Formula & Case & Theory & Remark & Share of the conduction band minimum on layer 2 from the bottom [%] & Share of the conduction band minimum on layer 3 from the bottom [%] \\
\hline
a stack of MoSe2, WSe2 and MoSe2 (bottom to top) in AbA BcB AbA stacking & sites lettered from the bottom, anions in capitals, strained to a common lattice & r²SCAN+rVV10 & not checked against measurements & 0.00 & 50 \\